Calculations on silver vanadium selenide (Ag3VSe4) in P-43m with SCAN (remark: doubtful: it includes the strain energy of another functional's geometry) yield a formation energy per atom of -0.35 eV per atom.
With PBEsol+DMFT, we obtain for Ba2MnZn2As2O2 in I4/mmm (+1% biaxial strain in the (001) plane, other dimensions held) a largest lasting magnetic moment of any d shell in the paramagnetic regime of 4.704 Bohr magnetons and a maximum instantaneous local moment of a d shell of 4.732 Bohr magnetons.
Calculations on Cu2CdSnSeTe3 in Cm (-3% strain applied along the [010] axis) with GGA-PBEsol yield an atomic volume of 27.7 Å³ per atom.
Calculations on magnesium mercury sulfide (MgHg3S4) in P3m1 (sheared by +4.5% between the [1-100] and [0001] axes) with r2SCAN meta-GGA (remark: without LO-TO splitting) yield a highest phonon wavenumber at q = 0 (without LO–TO splitting) of 346 cm^-1.
With GGA-PBEsol, we obtain for rubidium lithium arsenide (RbLi2As) in R3m a frequency of the lowest Γ-point optical mode (negative values denote imaginary frequencies) of 43.45 cm^-1, a mean phonon thermal conductivity κ_ph at a temperature of 300 K of 2.126 W/(m·K), an in-plane (⊥ c) lattice thermal conductivity at room temperature of 2.392 W/(m·K) and a direction-averaged lattice contribution to the thermal conductivity at room temperature with every element isotopically pure of 2.147 W/(m·K).
Calculations on TiMoRu intermetallic in P4/nmm with r²SCAN+SOC yield a computed E_g of 0.00 eV.
With optB88-vdW, we obtain for Au2HgGeS2Te2 in C2 a formation energy per atom of -0.15 eV per atom.
With r2SCAN meta-GGA, we obtain for barium iridium fluoride (BaIrF6) in R-3m (remark: doubtful: the cells may be in different spin or electronic states, so their differences needn't come from the stated change) a maximum site-projected spin moment of 0.573 Bohr magnetons.